First-principles data

crystal  space group  method  remark  electron effective mass [mₑ]
Al₂SrTe₄  #125  TASK  -  0.32
Cd2HgSSe2  P3m1  r²SCAN+SOC  doubtful: the gap is so narrow that the bands may be inverted  0.05